Simulation summary

Cu5Ge2S7 [C2, monoclinic]
functional: GGA-PBE
density: 4.37 g/cm³
cohesive energy: 3.66 eV/atom
states at Fermi level: 0.41 per eV per atom

C1b MnAuSb
functional: r²SCAN
density: 9.40 g/cm³
energy above competing phases: 35 meV/atom
cohesive energy: 3.26 eV/atom
states at Fermi level: 0.06 per eV per atom